Computed values

Within GGA-PBEsol, Mo3CoNi2Si3 in Imm2 is found to have a DOS within ~0.2 eV of E_F of 0.856 states/eV per atom.